Calculated properties

Ba2MgSn6 [P-3m1], (11-20) surface, 6.9 Å film | PBEsol | electronic DOS in a window of about ±0.2 eV centered on the Fermi energy: 0.628 states/eV per atom
MgTi₄Rh₅(110) slab [No. 123], slab thickness = 6.6 Å | r2SCAN+SOC (remark: doubtful) | electronic DOS in a window of about ±0.2 eV centered on the Fermi energy: 0.500 states/eV per atom